Simulation summary

At the HSE06 on r2SCAN geometries level, an O atom (bonded to 2 In and 1 Zn; 3.75 Å from the defect) at an O vacancy (charge +2; the missing O was bonded to 2 In and 1 Ga; nearest metals In at 2.2 Å, Ga at 2.3 Å, Zn at 2.8 Å and In at 3.3 Å) in low-density amorphous InGaZnO4 (4.75 g/cm³) (remark: such values missed their lab check; a learned potential made the glass; includes a lasting rearrangement of the glass) shows an oxygen-17 quadrupolar coupling C_Q of 3.94 MHz.
According to r2SCAN+rVV10, a surface O atom (bonded to H and Si, and to Hf of the adsorbate; level with the adsorbate-free surface's top heavy atom) beside the adsorbed product of the step Hf-O-H* + Zr(NMe2)4 → Hf-O-Zr(NMe2)3* + HNMe2 (earlier: HfCl4 binds at O-H and loses Cl as HCl, then H2O replaces the grafted group's Cl with OH, releasing HCl (three times)) on low-cristobalite SiO2 (101) facet terminated by single silanols at 4.9/nm² (surface concentration Γ = 0.61 nm⁻²) (remark: the product may have lower forms) has a r(O-H) of 0.97 Å, a r(O-Si) of 1.66 Å and a substrate–adsorbate bond distance d(O–Hf) of 2.30 Å.